crystal, symmetry, case, theory, remark, result, measured
InAl2GaN3As, #6, -, r²SCAN, -, "⟨dNN⟩ (N site, 4-fold coordination) 2.037 angstrom", -
Pd7Co, I4/mmm, -, LDA, not the ground state, mean atomic volume 14 Å3/atom, -
L21 MnCo2Ge, -, +3% isotropic strain within the (001) plane, PET-OMat-S (machine-learned potential), -, total energy per atom referenced to zero strain 15.54 meV per atom; mean in-plane stress σ∥ (positive = tensile) 7.106 GPa, -
A7 phosphorus, -, "uniaxial strain ∥ [1-100]: +1%, transverse dimensions constant", r²SCAN, -, N(E) within ~0.2 eV of EF 0.126 states/eV per atom, -
SiSn, P63mc, -, LDA, -, GH 43.44 GPa; VRH Young's modulus 106.9 GPa; elastic modulus C11 131.1 GPa; elastic modulus C12 39.16 GPa; elastic modulus C13 26.33 GPa; elastic modulus C33 150.2 GPa, -
vanadium aluminum carbide, #160, -, r²SCAN, -, crystallographic density Dx 4.936 g/cm3; nearest-neighbor distance averaged over all atoms 2.187 angstrom; lattice constant a 2.883 angstrom; lattice parameter c 19.75 angstrom; shortest interatomic distance involving V 2.008 angstrom, V2AlC (P63/mmc): density = 4.81 g/cm³ (polycrystal)
Mo8Ni, #139, -, PBEsol, -, K0 267 GPa, -
Li4Co7O16, P21, -, vdW-DF2, -, maximum site-projected spin moment 2.648 μB, -
Sn2HfF8, C2/m, -, rev-vdW-DF2, doubtful, electron band mass 1.03 m₀, -
Hf2TaNiSi4, #25, -, MACE-MPA-0 (machine-learned potential), -, mean atomic volume 15 Å3/atom, -
UPd5Al2, #139, +0.75% isotropic strain within the (110) plane, PBEsol, -, N(E) within ~0.2 eV of EF 1.143 states/eV per atom; DOS spin polarization near EF 79.31 %; total energy per atom referenced to zero strain 1.126 meV per atom; mean in-plane stress σ∥ (positive = tensile) 1.601 GPa, -
Fe3Ru2Pt4Ni3, #10, -, HSE06, not the ground state; doubtful: it includes the strain energy of another functional's geometry, ΔHf -0.3 eV per atom, -
Ruddlesden-Popper Ba2SnO4, I4/mmm, -, PBEsol, -, GH 54.65 GPa; VRH Young's modulus 140.6 GPa; elastic modulus C11 195.0 GPa; elastic modulus C12 53.18 GPa; elastic modulus C13 72.54 GPa, -
Ba6InAu, #139, -, PET-MAD-S 1.6 (machine-learned potential), -, elastic modulus C44 7.96 GPa; VRH Poisson's ratio 0.282; polycrystalline longitudinal sound velocity 2.096 km/s; transverse acoustic velocity vT in polycrystalline form 1.154 km/s; ΘD (elastic) 104.3 K, -
SrCaPb2S4, #74, -, r²SCAN, -, mean atomic volume 26 Å3/atom, -
NbMn2Ga, Fm-3m, spins alternating (110) planes, HSE12, -, N(E) within ~0.4 eV of EF 0.341 states/eV per atom; maximum site-projected spin moment 4.031 μB; energy referenced to the solution from a ferromagnetic initial guess 341.0 meV per Mn atom, -